A tantalum-for-gallium substitution in zinc-blende GaP [F-43m] (net charge 0, total spin 1, approximate point group Td) was studied in PBEsol on HSE06 geometries, where its sum of Ga atomic spin populations equals 0.37 electrons, its sum of P atomic spin populations equals 0.44 electrons and its sum of Ta atomic spin populations equals 1.19 electrons.